Simulation summary

H-terminated Si(111) (one H per top-layer Si atom), surface Si atom (bonded to 4 Si; 0.8 Å below the surface's top heavy atom; one of 9 alike) by PBEsol ΔSCF on r2SCAN+rVV10 geometries → EB(Si 2p3/2) (E_vac = 0, calibrated to one experimental line) 104.14 eV, ΔEB(Si 2p3/2) relative to the substrate line 0.02 eV
amorphous SiO₂ surface with OH at an areal density of 4.1 nm⁻², Si atom (in C6H16NSi; bonded to N and 2 C, and to O of the surface) of the adsorbed product of the step O-H* + SiMe3(NEt2) → O-SiMe2(NEt2)* + CH4, adsorbed at an areal density of 0.69/nm² by PBEsol ΔSCF on r2SCAN+rVV10 geometries (remark: its lab check passed, but had no case like this; one small patch, and a learned potential made the glass; the surface is metastable, as it has a lower form; the product may have lower forms) → Si 2p3/2 binding energy (referenced to the vacuum level of the adsorbate-free surface, calibrated to one measured line) 106.86 eV, ΔEB(Si 2p3/2) relative to the substrate line -1.73 eV